DFT results

## Ni3Cd3AlAs in No. 25, under 2.5 GPa pressure
PBEsol results
first-shell Ni bond distance (max.): 2.979 Å
volume change: -2.137 %

## Fe4Ni in No. 69, (001) biaxial strain, ε = +1%
PBEsol results
first-shell Ni bond distance (max.): 2.437 Å
out-of-plane strain ε⊥ for the (001) orientation: -0.815 %

## Ni3Sn2Sb2 in Cm, -1.5% biaxial strain in the (001) plane
PBEsol results
first-shell Ni bond distance (max.): 2.819 Å
out-of-plane strain ε⊥ for the (001) orientation: 1.526 %

## Ni3Sb in Pmmn, +2% uniaxial strain along [001]
PBE results
remark: doubtful
first-shell Ni bond distance (max.): 2.727 Å

## ordered CoNiAs1.5P0.5 in No. 25, under 10 GPa pressure
PBEsol results
first-shell Ni bond distance (max.): 2.480 Å
volume change: -4.921 %

## NiCuAl in No. 8, -2.4% uniaxial strain parallel to [001]
PBE results
first-shell Ni bond distance (max.): 2.712 Å
avg. transverse strain εT: 0.880 %

## NiCu in C2/m, +1.2% uniaxial strain along [010]
LDA results
first-shell Ni bond distance (max.): 2.483 Å
avg. transverse strain εT: -0.400 %

## FeNiO2 in No. 12, -0.75% uniaxial strain parallel to [010]
PBEsol results
first-shell Ni bond distance (max.): 2.097 Å
avg. transverse strain εT: 0.258 %

## Ru2Ni2Cu in No. 12, (100) biaxial strain, ε = -1.6%
PBEsol results
first-shell Ni bond distance (max.): 2.610 Å
out-of-plane strain ε⊥ for the (100) orientation: 1.648 %

## PtPd2NiSi4 in No. 6, (010) biaxial strain, ε = +1%
PBEsol results
first-shell Ni bond distance (max.): 2.837 Å
out-of-plane strain ε⊥ for the (010) orientation: -1.326 %

## Ni3GeSi2 in No. 25
PBE results
first-shell Ni bond distance (max.): 2.726 Å

## PtNi3 in C2/m, -1% uniaxial strain along [010]
PBE results
first-shell Ni bond distance (max.): 2.800 Å
avg. transverse strain εT: 0.350 %

## MnCoPtNi in Pmm2
PBEsol results
first-shell Ni bond distance (max.): 2.656 Å

## Co4Pt2TiNiAl8 in No. 44, (001) biaxial strain, ε = +2%
PBE results
first-shell Ni bond distance (max.): 2.829 Å
out-of-plane strain ε⊥ for the (001) orientation: -1.857 %

## PdCo2Ni in No. 11, (100) biaxial strain, ε = +2%
PBEsol results
first-shell Ni bond distance (max.): 2.721 Å
out-of-plane strain ε⊥ for the (100) orientation: -1.386 %

## Ni2Cu3 in No. 12, -3% uniaxial strain parallel to [100]
r²SCAN results
first-shell Ni bond distance (max.): 2.535 Å
avg. transverse strain εT: 0.876 %

## FeCoNi2 in No. 47, (001) biaxial strain, ε = -3%
PBEsol results
first-shell Ni bond distance (max.): 2.537 Å
out-of-plane strain ε⊥ for the (001) orientation: 2.134 %

## Ni5Al3 in Cmmm, -1% biaxial strain in the (001) plane
PBEsol results
first-shell Ni bond distance (max.): 2.894 Å
out-of-plane strain ε⊥ for the (001) orientation: 0.950 %